{"formula": "GaLuB₂O₅N", "sg": "P1", "case": "intermediate pair", "xc": "r2SCAN+D3(BJ)-ATM", "remark": "doubtful: it includes the strain energy of another functional's geometry", "pair interaction energy E_int (negative values indicate attraction) [eV]": 0.029}
{"formula": "SnSi6C", "sg": "Cm", "xc": "HSE06 hybrid DFT", "remark": "doubtful: it includes the strain energy of another functional's geometry", "formation energy [eV atom⁻¹]": 0.2}
{"formula": "BaBF₅", "sg": "Amm2", "xc": "HSE06 hybrid DFT", "me* [mₑ]": 0.54}
{"formula": "In₂CuNi₂", "case": "thin (112̄0)-oriented layer, thickness ≈ 8 Å, indices referred to the ordered cell, Ag substituted for the outermost In", "xc": "DFT (PBEsol)", "remark": "doubtful", "D(E) averaged from about 0.2 eV below to about 0.2 eV above EF [states/eV per atom]": 0.504}